| Crystal | System | Functional | Remark | ⁸⁹Y principal hyperfine coupling constant (smallest in magnitude) [MHz] | Intermediate-magnitude principal component of A(⁸⁹Y) [MHz] | Largest-magnitude principal value of the ⁸⁹Y hyperfine tensor [MHz] |
|---|---|---|---|---|---|---|
| bixbyite Y₂O₃ | Cl substituting for O, charge 0, spin 1/2, about C1 symmetry, nucleus: Y with 6 O at 2.27 to 2.34 Å, 3.62 Å from the atom with the most spin | DFT-HSE06 | hardly checked against measurements for such a metal; the orbital term is left out, and may be large; the isotropic part lacks core polarization | -21.6 | -21.7 | -25.8 |